Computed values

r²SCAN+rVV10//rev-vdW-DF2 predicts that a layer of atomically adsorbed hydrogen on the (110) face of tetragonal MoSi2 terminated by molybdenum and silicon (cell cross-section 1.25 nm^2) (remark: not checked against measurements) has a mean formation energy per adsorbate (0.8 per nm², against H2(g)) of -0.24 eV, a mean formation energy per adsorbate (2.4 per nm², against H2(g)) of -0.29 eV, a mean formation energy per adsorbate (5.6 per nm², against H2(g)) of -0.27 eV, a mean formation energy per adsorbate (8.0 per nm², against H2(g)) of -0.29 eV, a mean formation energy per adsorbate (11.2 per nm², against H2(g)) of -0.29 eV and a mean formation energy per adsorbate (13.6 per nm², against H2(g)) of -0.26 eV.
RPBE//rev-vdW-DF2 predicts that an adlayer of Me-amd on Ru/Si-terminated CsCl-type RuSi(110) (1.7 nm² cell, Me-amd: N,N'-dimethylacetamidinate) (remark: not checked against measurements) has a mean formation energy per adsorbate (0.6 per nm², against CH4(g), NH3(g) and H2(g)) of 5.04 eV, a mean formation energy per adsorbate (1.2 per nm², against CH4(g), NH3(g) and H2(g)) of 5.24 eV, a mean formation energy per adsorbate (1.8 per nm², against CH4(g), NH3(g) and H2(g)) of 5.31 eV, a mean formation energy per adsorbate (2.4 per nm², against CH4(g), NH3(g) and H2(g)) of 5.39 eV, a mean formation energy per adsorbate (2.9 per nm², against CH4(g), NH3(g) and H2(g)) of 5.56 eV and a mean formation energy per adsorbate (3.5 per nm², against CH4(g), NH3(g) and H2(g)) of 5.84 eV.
optB88-vdW//rev-vdW-DF2 gives O-covered NiAl(110) surface with Al/Ni termination (atomic O adlayer) (cell cross-section 0.94 nm^2) (remark: not checked against measurements) a mean formation energy per adsorbate (1.1 per nm², against O2(g)) of -3.35 eV, a mean formation energy per adsorbate (4.3 per nm², against O2(g)) of -3.71 eV and a mean formation energy per adsorbate (8.5 per nm², against O2(g)) of -3.68 eV.
r²SCAN+rVV10//rev-vdW-DF2 predicts that Cl-covered IrAl(110) surface with Al/Ir termination (atomic Cl adlayer) (cell cross-section 1.02 nm^2) (remark: not checked against measurements; the surface itself rearranges) has a mean formation energy per adsorbate (9.8 per nm², against Cl2(g)) of -1.86 eV.